ωB97X-D3(BJ) run on vapor-phase ligand metathesis of RhCl3 with SiH2I2 giving RhCl2I and SiH2ClI finished: length of the newly formed Rh–I bond in the first product = 2.46 Å, Mayer bond order between the newly bonded Rh and I atoms in the first product = 1.20, Rh Hirshfeld charge (first product) = 0.39 e, length of the new silicon–chlorine bond in the second reaction product = 2.04 Å, Si-Cl Mayer BO (bond formed, product 2) = 1.18, Hirshfeld charge of the silicon atom in the second product = 0.30 e